Simulation summary

With r2SCAN+rVV10 + transition-state theory with a kT/h prefactor, we obtain for a regular near-interface Hf-O bond for (100)-oriented orthorhombic HfO2 on amorphous SiO2 (0.6 Å into the orthorhombic HfO2 from interface 1, total charge 0, reaction: Hf-O + H2O → Hf-OH + H-O) (remark: one path at one site in one model; a route with other bond changes is lower; not checked against measurements) a log10(kf/s⁻¹) with zero-point energy correction at 125 °C of 0.0, a log10(kf/s⁻¹) with zero-point energy correction at 400 °C of 5.5, a log10 of the ZPE-corrected reverse rate constant in s⁻¹ at 125 °C of 3.7 and a log10 of the ZPE-corrected reverse rate constant in s⁻¹ at 400 °C of 7.7.